Calculated properties

Within hybrid DFT (HSE06), La on Zr's site in monoclinic ZrO2 (space group P21/c) (charge 0, spin 1/2, about C1 symmetry, nucleus: Zr with 7 O at 2.06 to 2.26 Å, 6.83 Å from the atom with the most spin) (remark: a lower, rearranged state exists; the isotropic part lacks core polarization) is found to have a ⁹¹Zr anisotropic hyperfine coupling constant b (A∥ = a + 2b) of -0.30 MHz.
Within r2SCAN on HSE06 geometries, the complex formed by an oxygen-site vacancy and a carbon-on-oxygen substitution (VO–CO) in ordered Hf₀.₅Zr₀.₅O₂ (space group Pc) (polar orthorhombic phase, Hf and Zr in alternate (001) planes, charge +1, spin 1/2, on the O site with 2 Hf and 2 Zr at a mean 2.19 Å and the O site with 2 Hf and 2 Zr at a mean 2.19 Å, about C1 symmetry, nucleus: Zr with 6 O at 2.06 to 2.37 Å and 1 C at 2.45 Å, 2.45 Å from the atom with the most spin) (remark: this charge is never the stable one; the isotropic part lacks core polarization; in a test radical the isotropic part was over 25% off the all-electron value) is found to have a ⁹¹Zr anisotropic hyperfine coupling constant b (A∥ = a + 2b) of -7.88 MHz.